Calculated properties

- beta-quartz GeO2: PBEsol a 5.380 Å, calculated density 3.526 g/cm³ [experimental value: GeO2 (tetragonal, P42/mnm): density = 6.239 g/cm³ (298 K)]
- hexagonal MnNiGe: PBE a 4.085 Å, length of lattice vector c 5.260 Å, calculated density 8.139 g/cm³, mean NN distance 2.449 Å, minimum first-shell coordination distance d_min of Ge 2.358 Å, first-shell Ge bond distance (max.) 2.700 Å [experimental value: a = 4.066, c = 5.392 Å (Ni2In type)]
- magnesium hafnium oxide (MgHfO3) in I4/mcm, #140: PBEsol a 5.531 Å, length of lattice vector c 7.955 Å, calculated density 6.845 g/cm³, mean NN distance 2.097 Å
- gadolinium yttrium nitride (GdYN2) in P-6m2, #187, pressure: 5 GPa: PBEsol a 3.964 Å, length of lattice vector c 4.859 Å, calculated density 6.886 g/cm³, mean NN distance 2.289 Å, minimum first-shell coordination distance d_min of N 2.289 Å, first-shell N bond distance (max.) 2.430 Å
- lithium tantalum niobium sulfide (Li2TaNbS6) in R3, #146: PBE a 6.323 Å, length of lattice vector c 16.91 Å, calculated density 4.085 g/cm³, mean NN distance 2.376 Å
- niobium tungsten oxide (Nb3WO8) in Cmmm, #65, pressure: 6 GPa: r²SCAN a 6.947 Å, cell parameter along the b axis 6.980 Å, length of lattice vector c 5.638 Å, calculated density 7.173 g/cm³, mean NN distance 1.979 Å
- yttrium manganese fluoride (YMnF6) in P4_2/mcm, #132: PBE+U a 4.996 Å, length of lattice vector c 7.965 Å
- SnGeO4 in P321, #150: r²SCAN a 5.368 Å, length of lattice vector c 9.858 Å, calculated density 3.448 g/cm³, mean NN distance 1.815 Å, minimum first-shell coordination distance d_min of O 1.721 Å, first-shell O bond distance (max.) 1.942 Å